{"compound": "Mo(110), with half a layer of O in threefold hollows (2×1)", "system": "one impact of a neutral 35 eV Ar atom, incident along the normal, aimed at a point 0.1 Å from the middle of the widest gap between the top atoms, on a line that passes 1.57 Å from Mo 0.1 Å below the top and 1.60 Å from Mo 0.1 Å below the top, slab at 0 K, depths below the host's highest atom, negative above it", "method": "r2SCAN molecular dynamics", "remark": "one trajectory, not a mean", "projectile kinetic energy Ek at time 1 fs [eV]": 35.03, "projectile kinetic energy Ek at time 6 fs [eV]": 34.96, "projectile kinetic energy Ek at time 11 fs [eV]": 34.56, "projectile kinetic energy Ek at time 16 fs [eV]": 33.06, "projectile kinetic energy Ek at time 21.1 fs [eV]": 28.45, "projectile kinetic energy Ek at time 27.8 fs [eV]": 15.78}
{"compound": "α-cristobalite SiO2(101) at 4.9 single silanols nm⁻² after addition of HF (2.5 nm⁻²)", "system": "one impact of a neutral 50 eV Ar atom, normal incidence, aim point 0.1 Å from the highest-lying Si, line–atom distances 0.65 Å (F, 0.4 Å above top) and 0.10 Å (Si, 1.1 Å below top), 0 K slab, depth = distance below the highest host atom, negative when above", "method": "r2SCAN molecular dynamics", "remark": "the total energy wasn't well conserved; one trajectory, not a mean", "projectile kinetic energy Ek at time 0.8 fs [eV]": 50.01, "projectile kinetic energy Ek at time 5 fs [eV]": 49.85, "projectile kinetic energy Ek at time 9.2 fs [eV]": 48.12, "projectile kinetic energy Ek at time 13.4 fs [eV]": 37.80, "projectile kinetic energy Ek at time 16.1 fs [eV]": 27.06, "projectile kinetic energy Ek at time 19.2 fs [eV]": 19.82}
{"compound": "bare non-crystalline Al2O3", "system": "one impact of a neutral 35 eV Ar atom, incident at 90° to the surface plane, undeflected path 0.79 Å from O and 0.88 Å from Al, respectively 0.6 and 1.2 Å beneath the highest host atom, depth positive below that atom, target temperature 0 K", "method": "r2SCAN molecular dynamics", "remark": "one trajectory, not a mean; a learned potential made the glass", "projectile kinetic energy Ek at time 1 fs [eV]": 35.02, "projectile kinetic energy Ek at time 6 fs [eV]": 34.86, "projectile kinetic energy Ek at time 11 fs [eV]": 33.38, "projectile kinetic energy Ek at time 16.1 fs [eV]": 26.29, "projectile kinetic energy Ek at time 23 fs [eV]": 9.29, "projectile kinetic energy Ek at time 24.3 fs [eV]": 6.39}
{"compound": "rearranged form of amorphous Si3N4 with NH2 and NH", "system": "one impact of a neutral 35 eV Ar atom, incident along the normal, aimed at a point 0.1 Å from the highest Si atom, on a line that passes 0.60 Å from H 0.7 Å above the top and 0.66 Å from N at the top, slab at 0 K, at the moment of the greatest force on the projectile", "method": "r2SCAN molecular dynamics", "remark": "the total energy wasn't well conserved; one trajectory, not a mean; a learned potential made the glass", "projectile kinetic energy [eV]": 18.69}
{"compound": "monolayer of WSe2", "system": "one impact of a neutral 15 eV Ar atom, incident along the normal, aimed at a point 0.1 Å from the highest atom, which is Se, on a line that passes 0.10 Å from Se at the top and 1.81 Å from W 1.7 Å below the top, slab at 0 K, depths below the host's highest atom, negative above it", "method": "r2SCAN molecular dynamics", "remark": "one trajectory, not a mean", "projectile kinetic energy Ek at time 1.3 fs [eV]": 15.01, "projectile kinetic energy Ek at time 8.9 fs [eV]": 14.93, "projectile kinetic energy Ek at time 16.6 fs [eV]": 14.10, "projectile kinetic energy Ek at time 25 fs [eV]": 9.26, "projectile kinetic energy Ek at time 31.4 fs [eV]": 2.34, "projectile kinetic energy Ek at time 49.9 fs [eV]": 2.09}
{"compound": "clean Si(100)-p(2×2) with buckled dimers", "system": "one impact of a neutral 25 eV F atom, θ = 0° from the surface normal, impact parameter b = 1.79 Å (Si, top layer) and 0.84 Å (Si, depth 1.4 Å), T_slab = 0 K, depth = 0 at the topmost host atom, negative above", "method": "r2SCAN molecular dynamics", "remark": "one trajectory, not a mean", "projectile kinetic energy Ek at time 0.6 fs [eV]": 26.00, "projectile kinetic energy Ek at time 4.4 fs [eV]": 26.55, "projectile kinetic energy Ek at time 8.2 fs [eV]": 27.48, "projectile kinetic energy Ek at time 12 fs [eV]": 28.22, "projectile kinetic energy Ek at time 15.7 fs [eV]": 27.54, "projectile kinetic energy Ek at time 19.5 fs [eV]": 24.33}
{"compound": "uncovered TiN(100) substrate", "system": "one impact of a neutral 5 eV O atom, impinging along the normal, 0.1 Å from the highest Ti atom, its line 0.10 Å from an Ti 0.2 Å down and 0.10 Å from an N 2.2 Å down, 0 K slab, depth counted downward from the host's highest atom, negative above it", "method": "r2SCAN molecular dynamics", "remark": "the total energy wasn't well conserved; one trajectory, not a mean", "projectile kinetic energy Ek at time 1.1 fs [eV]": 5.33, "projectile kinetic energy Ek at time 8.7 fs [eV]": 6.46, "projectile kinetic energy Ek at time 15.4 fs [eV]": 8.60, "projectile kinetic energy Ek at time 22.5 fs [eV]": 0.02, "projectile kinetic energy Ek at time 25.3 fs [eV]": 4.13, "projectile kinetic energy Ek at time 33.6 fs [eV]": 4.66}
{"compound": "Si0.5Ge0.5(100)-p(2×2) (clean, buckled dimers)", "system": "one impact of a neutral 50 eV Ar atom, incident along the normal, aimed at a point 0.1 Å from the highest atom, which is Ge, on a line that passes 0.09 Å from Ge at the top and 1.84 Å from Ge 1.7 Å below the top, slab at 0 K, depths below the host's highest atom, negative above it", "method": "r2SCAN molecular dynamics", "remark": "one trajectory, not a mean", "projectile kinetic energy Ek at time 33.7 fs [eV]": 4.15, "projectile kinetic energy Ek at time 47.3 fs [eV]": 4.27}